* aluminum nitride, (Ca<sub>Al</sub> + Ca<sub>Al</sub>) complex, charge +1, spin 3/2, about C1 symmetry, nucleus: Ca with 5 N at 2.16 to 2.73 Å, part of the defect, 2.28 Å from the atom with the most spin: r2SCAN on HSE06 geometries (remark: the ground state is unsure; the isotropic part lacks core polarization) isotropic ⁴³Ca hyperfine coupling a -4.11 MHz, anisotropic ⁴³Ca hyperfine constant b (A∥ = a + 2b) -2.70 MHz
* monoclinic hafnia (P2<sub>1</sub>/c, monoclinic), (C<sub>O</sub> + Ca<sub>Hf</sub>) complex, charge -1, spin 1/2, on the O site with 3 Hf at a mean 2.08 Å, about C1 symmetry, nucleus: Ca with 6 O at 2.20 to 2.41 Å, part of the defect, 2.93 Å from the atom with the most spin: HSE06 (remark: the isotropic part lacks core polarization) isotropic ⁴³Ca hyperfine coupling a 0.76 MHz, anisotropic ⁴³Ca hyperfine constant b (A∥ = a + 2b) -0.07 MHz
* cubic yttria (Ia-3, cubic), (Ca<sub>Y</sub> + N<sub>O</sub>) complex, charge -1, spin 1/2, on the Y site with 6 O at a mean 2.28 Å, about C1 symmetry, nucleus: Ca with 5 O at 2.29 to 2.41 Å and 1 N at 2.51 Å, part of the defect, 2.51 Å from the atom with the most spin: DD-PBE0 on HSE06 geometries (remark: the isotropic part lacks core polarization) isotropic ⁴³Ca hyperfine coupling a -11.9 MHz, anisotropic ⁴³Ca hyperfine constant b (A∥ = a + 2b) -3.27 MHz